First-principles data

Formula  System  Theory  Remark  Result
N substituting for Ge at the NiGe(010)/Ge(001) interface  1.55 × 10¹⁴ atoms per square centimeter  DFT-HSE06  another sort of site lies lower; a coarse k-mesh; an idealized interface; the same calculation in r2SCAN failed its lab check  n-SBH shift relative to the undoped interface 0.03 eV
interface of HgxMg1−xSe (x = 0.625) with ZnTe (substrate: GaSb(110))  -  HSE06+SOC  -  CBO (ZnTe − Hg0.625Mg0.375Se) 1.646 eV; VBO (Hg0.625Mg0.375Se − ZnTe) -0.607 eV; calculated bandgap of Hg0.625Mg0.375Se 0.914 eV; calculated bandgap of ZnTe 1.953 eV
interface of In0.0625Al0.3125Ga0.625N with GaN (substrate: GaN(0001))  -  HSE06+SOC  this method failed a lab check: barrier for holes  VBO (In0.0625Al0.3125Ga0.625N − GaN) -0.084 eV
cubic ZnS(100)/orthorhombic Sr3As4(110)  -  r²SCAN+rVV10 with HSE06 band edges  -  VBO (ZnS − Sr3As4) -0.76 eV; CBO (ZnS − Sr3As4) 1.51 eV
AlGaN2(0001) with an YPt3 overlayer  -  r²SCAN with HSE06 band edges  this method failed its lab check  n-type Schottky barrier height 2.07 eV; p-type Schottky barrier height 2.11 eV
4H-SiC(0001) with a ScPd overlayer  -  r²SCAN with HSE06 band edges  this method failed its lab check  n-type Schottky barrier height 1.22 eV; p-type Schottky barrier height 1.91 eV
orthorhombic Si2N2O(010)/hexagonal BeO(11-20)  -  r²SCAN+rVV10 with HSE06 band edges  -  VBO (Si2N2O − BeO) 1.84 eV; CBO (Si2N2O − BeO) -1.10 eV
BeTe(001) with a Sn overlayer  -  r²SCAN with HSE06 band edges  this method failed a lab check: a barrier's change between two contacts on one III–V crystal; this method failed a lab check: a barrier's change between two nitrides or other such compounds on Si or Ge  n-type Schottky barrier height 1.58 eV; p-type Schottky barrier height 0.83 eV